Formula & Space group & System & Theory & Calculated bandgap energy [eV] \\
\hline
Ti6CN2 & P42/mnm & (001) surface, 9.1 Å film & r²SCAN & 0.0 \\